compound & space group & system & theory & mean LTC at 600 K (phonon Boltzmann equation, machine-learned force field) [W/(m·K)] & κ$_{ph}$ at 600 K along the most thermally conductive direction, from the BTE using a machine learning potential (MLP) [W/(m·K)] & phonon thermal conductivity κ$_{ph}$ in the direction where it is lowest, from the Boltzmann equation with an ML potential at 600 K [W/(m·K)] & lattice thermal conductivity anisotropy ratio κ$_{max}$/κ$_{min}$ at 600 K (BTE, machine-learned potential) & mean phonon thermal conductivity κ$_{ph}$ at 600 K for isotopically pure material (Boltzmann transport, machine-learned force field) [W/(m·K)] & mean frequency-normalised phonon linewidth at 600 K from MLIP-based Boltzmann transport [%] \\
\hline
Al2SiO5 & Pnma & temperature: 600 & Boltzmann equation in PET-MAD, on a structure that the potential relaxed and DFT didn't & 8.10 & 11.38 & 6.42 & 1.77 & 8.11 & 2.30 \\